Computed values

## bilayer of GaSe-type GaInS2 (S-In-Ga-S from the bottom) on PtSe2 in AbC BccB stacking, stacking order: bottom → top, anions: uppercase, in-plane lattices: strained to match
r2SCAN+rVV10 results
remark: not checked against measurements
energy relative to AbC AbbA stacking: -3.46 meV per unit cell
interlayer distance between facing atomic planes: 3.126 Å
out-of-plane potential difference (top minus bottom, in vacuum): 432.0 mV
interlayer shear mode (SM) frequency for rigid layers: 13.8 cm⁻¹
rigid-layer compressional mode frequency: 27.0 cm⁻¹
sheet density of electrons donated by the lower layer to the upper layer: -0.50 ×10¹² cm⁻²

## bilayer of GaSe-type GaInS2 (S-Ga-In-S from the bottom) on HfSe2 in AbC BccB stacking, stacking order: bottom → top, anions: uppercase, in-plane lattices: strained to match
LDA results
remark: not checked against measurements
energy relative to AbC AbbA stacking: 27.98 meV per unit cell
interlayer distance between facing atomic planes: 3.048 Å
out-of-plane potential difference (top minus bottom, in vacuum): -391.2 mV
interlayer shear mode (SM) frequency for rigid layers: 10.8 cm⁻¹
rigid-layer compressional mode frequency: 28.2 cm⁻¹